| crystal | space group | system | theory | remark | result |
|---|---|---|---|---|---|
| orthorhombic Al1 F6 In3 | Fmmm | holes | HSE06 with spin–orbit coupling | - | thermoelectric power (TEP) at 600 K with doping of 1e+18 per cubic centimetre 625 uV/K; thermoelectric power (TEP) at 600 K with doping of 1e+19 per cubic centimetre 427 uV/K; thermoelectric power (TEP) at 600 K with doping of 1e+20 per cubic centimetre 232 uV/K; thermoelectric power (TEP) at 600 K with doping of 1e+21 per cubic centimetre 70 uV/K |
| monoclinic C3H4KN7O | P21 | conduction electrons | r2SCAN with spin–orbit coupling | The electrons are so heavy that they may hop rather than move in bands, which the calculation assumes | thermoelectric power (TEP) at 600 K with doping of 1e+18 per cubic centimetre -772 uV/K; thermoelectric power (TEP) at 600 K with doping of 1e+19 per cubic centimetre -574 uV/K; thermoelectric power (TEP) at 600 K with doping of 1e+20 per cubic centimetre -376 uV/K; thermoelectric power (TEP) at 600 K with doping of 1e+21 per cubic centimetre -182 uV/K |
| wurtzite-derived Zn2PN3 | - | conduction electrons | r2SCAN with spin–orbit coupling | - | thermoelectric power (TEP) at 600 K with doping of 1e+18 per cubic centimetre -442 uV/K; thermoelectric power (TEP) at 600 K with doping of 1e+19 per cubic centimetre -249 uV/K; thermoelectric power (TEP) at 600 K with doping of 1e+20 per cubic centimetre -91 uV/K |
| CaHfSiO5 | C2/c | holes | r2SCAN with spin–orbit coupling | - | thermoelectric power (TEP) at 600 K with doping of 1e+18 per cubic centimetre 768 uV/K; thermoelectric power (TEP) at 600 K with doping of 1e+19 per cubic centimetre 570 uV/K; thermoelectric power (TEP) at 600 K with doping of 1e+20 per cubic centimetre 371 uV/K; thermoelectric power (TEP) at 600 K with doping of 1e+21 per cubic centimetre 170 uV/K |
| monoclinic Cu2 Ga2 S3 Te1 | C2 | holes | r2SCAN with spin–orbit coupling | The undoped crystal's own electrons and holes change the coefficient by 10 μV/K or more up to 10¹⁸ per cm³ at 900 K, and the second set's often at heavier doping and lower temperature too. Those values hang on the gap, and on giving electrons and holes the same relaxation time. r2SCAN usually makes a gap too narrow. HSE06 gives these bands a gap of 1.74 eV | thermoelectric power (TEP) at 600 K with doping of 1e+18 per cubic centimetre 645 uV/K; thermoelectric power (TEP) at 600 K with doping of 1e+19 per cubic centimetre 449 uV/K; thermoelectric power (TEP) at 600 K with doping of 1e+20 per cubic centimetre 268 uV/K; thermoelectric power (TEP) at 600 K with doping of 1e+21 per cubic centimetre 137 uV/K |
| monoclinic Ca2 Lu1 Nb1 O6 | P21/c | conduction electrons | HSE06 with spin–orbit coupling | - | thermoelectric power (TEP) at 600 K with doping of 1e+18 per cubic centimetre -692 uV/K; thermoelectric power (TEP) at 600 K with doping of 1e+19 per cubic centimetre -496 uV/K; thermoelectric power (TEP) at 600 K with doping of 1e+20 per cubic centimetre -310 uV/K; thermoelectric power (TEP) at 600 K with doping of 1e+21 per cubic centimetre -158 uV/K |
| monoclinic Se4 Te3 | C2/m | conduction electrons | r2SCAN with spin–orbit coupling | The undoped crystal's own electrons and holes change the coefficient by 10 μV/K or more up to 10²¹ per cm³ at 300 K, up to 10²¹ at 600 K and up to 10²¹ at 900 K, and the second set's often at heavier doping and lower temperature too. Those values, of which some even have their sign reversed, hang on the overlap, and on giving electrons and holes the same relaxation time. r2SCAN can close a real gap. HSE06 gives these bands no gap | thermoelectric power (TEP) at 600 K with doping of 1e+18 per cubic centimetre 4 uV/K; thermoelectric power (TEP) at 600 K with doping of 1e+19 per cubic centimetre 4 uV/K; thermoelectric power (TEP) at 600 K with doping of 1e+20 per cubic centimetre 5 uV/K; thermoelectric power (TEP) at 600 K with doping of 1e+21 per cubic centimetre 17 uV/K |
| Ba2ZnB6O12 | P-1 | electrons | r2SCAN with spin–orbit coupling | - | thermoelectric power (TEP) at 600 K with doping of 1e+18 per cubic centimetre -528 uV/K; thermoelectric power (TEP) at 600 K with doping of 1e+19 per cubic centimetre -331 uV/K; thermoelectric power (TEP) at 600 K with doping of 1e+20 per cubic centimetre -149 uV/K; thermoelectric power (TEP) at 600 K with doping of 1e+21 per cubic centimetre -29 uV/K |
| triclinic HgC12N6H8Br2 | P-1 | conduction electrons | r2SCAN with spin–orbit coupling | The undoped crystal's own electrons and holes change the coefficient by 10 μV/K or more up to 10¹⁸ per cm³ at 900 K, and the second set's often at heavier doping and lower temperature too. Those values hang on the gap, and on giving electrons and holes the same relaxation time. r2SCAN usually makes a gap too narrow. HSE06 gives these bands a gap of 2.51 eV | thermoelectric power (TEP) at 600 K with doping of 1e+18 per cubic centimetre -705 uV/K; thermoelectric power (TEP) at 600 K with doping of 1e+19 per cubic centimetre -507 uV/K; thermoelectric power (TEP) at 600 K with doping of 1e+20 per cubic centimetre -308 uV/K; thermoelectric power (TEP) at 600 K with doping of 1e+21 per cubic centimetre -104 uV/K |
| Ba2TiO4 | P21/c | holes | r2SCAN with spin–orbit coupling | - | thermoelectric power (TEP) at 600 K with doping of 1e+18 per cubic centimetre 728 uV/K; thermoelectric power (TEP) at 600 K with doping of 1e+19 per cubic centimetre 530 uV/K; thermoelectric power (TEP) at 600 K with doping of 1e+20 per cubic centimetre 333 uV/K; thermoelectric power (TEP) at 600 K with doping of 1e+21 per cubic centimetre 146 uV/K |
| orthorhombic Ba1 P4 Te2 | Pnma | holes | HSE06 with spin–orbit coupling | - | thermoelectric power (TEP) at 600 K with doping of 1e+18 per cubic centimetre 654 uV/K; thermoelectric power (TEP) at 600 K with doping of 1e+19 per cubic centimetre 456 uV/K; thermoelectric power (TEP) at 600 K with doping of 1e+20 per cubic centimetre 259 uV/K; thermoelectric power (TEP) at 600 K with doping of 1e+21 per cubic centimetre 72 uV/K |
| monoclinic P2 S7 | P21/c | conduction electrons | r2SCAN with spin–orbit coupling | - | thermoelectric power (TEP) at 600 K with doping of 1e+18 per cubic centimetre -679 uV/K; thermoelectric power (TEP) at 600 K with doping of 1e+19 per cubic centimetre -481 uV/K; thermoelectric power (TEP) at 600 K with doping of 1e+20 per cubic centimetre -284 uV/K; thermoelectric power (TEP) at 600 K with doping of 1e+21 per cubic centimetre -97 uV/K |
| monoclinic F1 O3 Sb1 Se1 | P21/m | conduction electrons | r2SCAN with spin–orbit coupling | - | thermoelectric power (TEP) at 600 K with doping of 1e+18 per cubic centimetre -740 uV/K; thermoelectric power (TEP) at 600 K with doping of 1e+19 per cubic centimetre -542 uV/K; thermoelectric power (TEP) at 600 K with doping of 1e+20 per cubic centimetre -344 uV/K; thermoelectric power (TEP) at 600 K with doping of 1e+21 per cubic centimetre -154 uV/K |
| cubic Ag3 F1 O4 S1 | P-43m | conduction electrons | r2SCAN with spin–orbit coupling | - | thermoelectric power (TEP) at 600 K with doping of 1e+18 per cubic centimetre -476 uV/K; thermoelectric power (TEP) at 600 K with doping of 1e+19 per cubic centimetre -281 uV/K; thermoelectric power (TEP) at 600 K with doping of 1e+20 per cubic centimetre -111 uV/K |
| YAgCr2O8 | I-4 | electrons | HSE06 with spin–orbit coupling | - | thermoelectric power (TEP) at 600 K with doping of 1e+18 per cubic centimetre -670 uV/K; thermoelectric power (TEP) at 600 K with doping of 1e+19 per cubic centimetre -471 uV/K; thermoelectric power (TEP) at 600 K with doping of 1e+20 per cubic centimetre -275 uV/K; thermoelectric power (TEP) at 600 K with doping of 1e+21 per cubic centimetre -98 uV/K |
| tetragonal Bi2 O2 Se1 | I4/mmm | holes | HSE06 with spin–orbit coupling | - | thermoelectric power (TEP) at 600 K with doping of 1e+18 per cubic centimetre 706 uV/K; thermoelectric power (TEP) at 600 K with doping of 1e+19 per cubic centimetre 511 uV/K; thermoelectric power (TEP) at 600 K with doping of 1e+20 per cubic centimetre 316 uV/K; thermoelectric power (TEP) at 600 K with doping of 1e+21 per cubic centimetre 152 uV/K |